Compound  Case  Method  Remark  Result
bare Rh(111) surface  band of the antisymmetric N-C stretch of CH3 bonded to N (mixed with the rock of CH3 bonded to N; the lower in wavenumber of 2 such; one mode per cell) at the reacting site after the step SiMe3(NMe2) → SiMe3* + NMe2*, A_cell = 1.0 nm²  rev-vdW-DF2  not checked against measurements; the product may have lower forms  infrared intensity (per cell, field normal to the surface) 0.0 km/mol
Q³ α-cristobalite SiO2(101) surface (4.9 SiOH nm⁻²)  band of the O-H stretch of weakly hydrogen-bonded OH bonded to Si (the lower in wavenumber of 2 such; one mode per cell) at the reacting site before the step O-HfBr3* + H → O-HfBr2* + HBr (earlier: HfBr4 binds at O-H and loses Br as HBr), A_cell = 1.6 nm²  PBEsol  not checked against measurements; rough, from few k-points  infrared intensity (per cell, summed over both in-plane directions) 840 km/mol
4H-SiC(0001), with one OH on each top Si atom  band of the Si-O stretch of OH bonded to Hf and Si (2 modes per cell) at the reacting site after the step O-H* + HfCl4 → O-HfCl3* + HCl, 1.0 nm² cell  PBEsol  not checked against measurements; an idealized termination; the product may have lower forms  infrared intensity (per cell, field normal to the surface) 22 km/mol
β-Si3N4(0001) with 6.0 NH2 and 6.0 NH per nm²  band of the scissor of NH2 bonded to Hf (one mode per cell) at the reacting site before the step N-Hf(NH2)(NEtMe)2* + NH3 → N-Hf(NH2)2(NEtMe)* + HNEtMe (earlier: Hf(NEtMe)4 binds at N-H and loses NEtMe as HNEtMe, then NH3 replaces the grafted group's NEtMe with NH2, releasing HNEtMe), 1.5 nm² cell  PBEsol  not checked against measurements  infrared intensity (per cell, field normal to the surface) 4.2 km/mol